First-principles data

Calculations on α-uranic oxide [P-3m1] with SevenNet-0 (machine-learned potential) yield an energy relative to the P212121 phase of 51.56 meV/atom.

With DFT-PBEsol, we obtain for TeS2 [P63/mmc] (remark: doubtful: it includes the strain energy of another functional's geometry) an energy relative to the P212121 phase of 108.0 meV/atom.